We ran DD-PBE0 on HSE06 geometries on a Pd substitutional on Mg (PdMg) in MgO (charge 0, spin 1, about Oh symmetry) and found that its total spin population on the Mg atoms is 0.01 electrons, its total spin population on the O atoms is 0.59 electrons and its total spin population on the Pd atoms is 1.41 electrons.